Simulation summary

scalar-relativistic r²SCAN gives an isolated pair of neutral Li and Br atoms (lowest electronic state found, classical scattering by the repulsive part of the potential, Li striking Br at rest, by laboratory energy) (remark: not checked against measurements) a stopping cross section due to elastic nuclear collisions at 109 eV of 30.0 eV Å², a stopping cross section due to elastic nuclear collisions at 326 eV of 45.0 eV Å², a stopping cross section due to elastic nuclear collisions at 1087 eV of 60.1 eV Å² and a stopping cross section due to elastic nuclear collisions at 3261 eV of 66.3 eV Å².

PBE0-D3(BJ)//ωB97X-D3(BJ) gives non-resonant production of the Cd⁺/H⁻ ion pair by electron impact on gaseous CdH (remark: not checked against measurements) a thermochemical threshold Eth(0 K) of 8.95 eV.